Calculated properties

r²SCAN predicts that In4Ga5Sn2 (space group P2/m) has a L* (CIELAB colour) of 94, a CIELAB red-green coordinate a* of 1, a CIELAB b* of 1 and a C* (CIELAB color) of 1.
r²SCAN gives Zr2Pd9Ge (space group P4/mmm, #123) a L* (CIELAB colour) of 82, a CIELAB red-green coordinate a* of -3, a CIELAB b* of -1 and a C* (CIELAB color) of 4.
r²SCAN predicts that Sc2Mo2Ge2C (space group C2/m, #12) has a L* (CIELAB colour) of 76, a CIELAB red-green coordinate a* of -1, a CIELAB b* of -2 and a C* (CIELAB color) of 3.
r²SCAN gives SrFe4Al8 (space group I4/mmm, #139) a L* (CIELAB colour) of 75, a CIELAB red-green coordinate a* of 3, a CIELAB b* of -3 and a C* (CIELAB color) of 4.
r²SCAN predicts that Y5MgGa4 (space group P4/mmm, #123) has a L* (CIELAB colour) of 83, a CIELAB red-green coordinate a* of 0.00, a CIELAB b* of -1 and a C* (CIELAB color) of 1.
r²SCAN gives BaY2AgAu2In3 (space group Amm2, #38) a L* (CIELAB colour) of 79, a CIELAB red-green coordinate a* of 3, a CIELAB b* of -1 and a C* (CIELAB color) of 4.
r²SCAN gives Ti6C5 (space group C2/m, #12) a L* (CIELAB colour) of 74, a CIELAB red-green coordinate a* of -1, a CIELAB b* of 2 and a C* (CIELAB color) of 2.
r²SCAN gives Sc2Ni6Si (space group P-3m1, #164) a L* (CIELAB colour) of 82, a CIELAB red-green coordinate a* of 1, a CIELAB b* of 2 and a C* (CIELAB color) of 2.